Computed values

HSE predicts that selenium-site chlorine (site 4 of 6) in CaAsSe$_{3}$ (space group P1) (sublattice concentration 1/18) has a calculated E$_{LUMO}$ − E$_{HOMO}$ of 0.000 eV. r²SCAN+D3(BJ)-ATM predicts that a neutral vacant indium site (site 3 of 3) in In$_{3}$Ga$_{3}$As$_{4}$Sb$_{2}$ (space group Pm) (24-site supercell) has a calculated E$_{LUMO}$ − E$_{HOMO}$ of 0.000 eV. HSE gives indium-site cadmium (site 2 of 4) in In$_{2}$AsSb (space group P1) (sublattice concentration 1/16) a calculated E$_{LUMO}$ − E$_{HOMO}$ of 0.000 eV. GGA-PBEsol predicts that a neutral gold interstitial in Cs$_{2}$AuMnBr$_{6}$ (space group I4/mmm) (30-site supercell) has a calculated E$_{LUMO}$ − E$_{HOMO}$ of 0.000 eV. LDA predicts that CuMoO4-III (space group P-1) (remark: not the ground state) has a calculated E$_{LUMO}$ − E$_{HOMO}$ of 0.255 eV. vdW-DF-cx predicts that neutral hydrogen at an interstitial site in Tl$_{2}$HgSiTe$_{4}$ (space group I$\bar{4}$2m) (32-site supercell) (remark: doubtful: the moment doesn't fit the electron count, so bands are partly filled on this k-mesh) has a calculated E$_{LUMO}$ − E$_{HOMO}$ of 0.000 eV. BLYP gives aluminum-site silicon in Ta$_{3}$Al$_{2}$C (space group P4$_{1}$32) (sublattice concentration 1/8) a calculated E$_{LUMO}$ − E$_{HOMO}$ of 0.000 eV. HSE predicts that a neutral phosphorus-on-indium antisite defect (next to 3 As and 1 P) in In$_{4}$Ga$_{2}$PAs$_{5}$ (space group C2) (36-site supercell) has a calculated E$_{LUMO}$ − E$_{HOMO}$ of 0.000 eV.